First-principles data

According to HSE06@PBE, antifluorite Na2Se (Fm-3m) has a computed widest band gap in the vicinity of the Fermi level of 2.869 eV and a computed energy of the lowest unoccupied state relative to the highest occupied state of 2.869 eV.

According to LDA, CsPbBr2Cl (P4/mmm) has a volume of 37.1 Å³ per atom.

According to PBE, Ca3MgSi2 (Pn-3m) (remark: doubtful) has a Voigt–Reuss–Hill shear modulus of 18.34 GPa, a Young's modulus (Voigt–Reuss–Hill average) of 47.51 GPa, a νH of 0.295, a longitudinal sound velocity vl (polycrystalline) of 5.708 km/s, a polycrystalline transverse sound velocity of 3.076 km/s and a Debye temperature from elastic constants of 334.1 K.

According to PBE, the (11-20) surface of wurtzite InN (P63mc) (9.0 Å film) has a surface energy per unit area of 1.26 J m-2.